{"compound": "HgGaBr", "space_group": "P3m1", "method": "r2SCAN+rVV10", "g(EF) [per eV per atom]": 0.011}
{"compound": "Sc6GaSe3S2", "space_group": "C2/m", "method": "DFT (r2SCAN)", "g(EF) [per eV per atom]": 0.49}
{"compound": "Ni2Pt3Ge", "space_group": "Cmmm", "method": "DFT (r2SCAN)", "g(EF) [per eV per atom]": 0.69}
{"compound": "Zr3Cu3Zn8", "space_group": "Immm", "method": "DFT (r2SCAN)", "g(EF) [per eV per atom]": 0.45}
{"compound": "Sc2Ni2Ga", "space_group": "C2/c", "method": "DFT (r2SCAN)", "g(EF) [per eV per atom]": 0.64}
{"compound": "CrGeOS", "space_group": "Amm2", "method": "r2SCAN+rVV10", "g(EF) [per eV per atom]": 0.51}
{"compound": "PuPd5Al2", "space_group": "I4/mmm", "method": "DFT (r2SCAN)", "g(EF) [per eV per atom]": 0.27}
{"compound": "Ba2YPdO6", "space_group": "Fm-3m", "method": "DFT (r2SCAN)", "g(EF) [per eV per atom]": 0.54}
{"compound": "Pt", "space_group": "I4/mmm", "method": "DFT (r2SCAN)", "g(EF) [per eV per atom]": 1.07}
{"compound": "ZrCuP", "space_group": "P4/nmm", "method": "DFT (r2SCAN)", "g(EF) [per eV per atom]": 0.20}
{"compound": "RuRhPt4", "space_group": "P4/mmm", "method": "DFT (r2SCAN)", "g(EF) [per eV per atom]": 1.04}
{"compound": "Y2MgZrN", "space_group": "P4/mmm", "method": "DFT (r2SCAN)", "g(EF) [per eV per atom]": 0.61}
{"compound": "Sc4CoIn", "space_group": "Immm", "method": "DFT (r2SCAN)", "g(EF) [per eV per atom]": 0.36}
{"compound": "TiZn4", "space_group": "Imma", "method": "DFT (r2SCAN)", "g(EF) [per eV per atom]": 0.53}
{"compound": "YMg3Rh8", "space_group": "R3m", "method": "DFT (r2SCAN)", "g(EF) [per eV per atom]": 0.77}
{"compound": "Ti10PtSb5", "space_group": "I422", "method": "DFT (r2SCAN)", "g(EF) [per eV per atom]": 0.62}